Calculated properties

Compound	Space group	Case	Functional	Remark	Result
Ba5Sr4Mg	P4/mmm, tetragonal	(101) surface, 12.9 Å thick film	r2SCAN+SOC	doubtful: it includes the strain energy of another functional's geometry	surface energy 0.43 J/m2
YRuSn3	I4mm, tetragonal	Ta_{Y}, sublattice concentration 1/5	PBEsol	-	substitution energy 4.42 eV
CoNi3	Imm2, orthorhombic	(100) surface, 6.1 Å thick film	LDA	-	density of states within about 0.2 eV of the Fermi level 1.570 states/eV per atom; spin polarisation near the Fermi level -75.90 %; largest spin moment on one atom 1.938 μB
ScIn2Hf4N7	C2/m	Al substituting for In, 1 in 4	PBEsol	-	substitution energy -2.59 eV
V4C2PS	P-6m2	neutral V vacancy (site 1 of 2), 32-atom cell	PBEsol	-	density of states within about 0.4 eV of the Fermi level 0.533 states/eV per atom
Ni2HfGe2	P4/nmm	(100) surface, 3.8 Å film	PBEsol	-	work function 4.49 eV
LaYAgAl	P4mm, tetragonal	(110) surface, 5.0 Å thick film	rev-vdW-DF2	-	calculated band gap 0.00 eV
Mg3Y4Ga	P4/mmm	In substituting for Mg (next to 6 Mg and 8 Y), 1 in 12	mBEEF	-	density of states within about 0.4 eV of the Fermi level 0.764 states/eV per atom
Zn3TlInSe6	R3, rhombohedral	-	WC	-	formation energy -0.48 eV/atom
In3GaTeSe3	Pmn21	neutral Se-on-Ga antisite, 32-atom cell	r2SCAN+D3(BJ)-ATM	-	net spin moment of the cell 1 μB; largest spin moment on one atom 0.419 μB
Ru2PtNiAl4	P4/mmm, tetragonal	(110) surface, 6.4 Å thick film	vdW-DF3-opt1	doubtful: it includes the strain energy of another functional's geometry	surface energy 2.09 J/m2
PtCu3	I4/mmm	(100) surface, 7.4 Å film	r²SCAN	-	density of states within about 0.2 eV of the Fermi level 0.350 states/eV per atom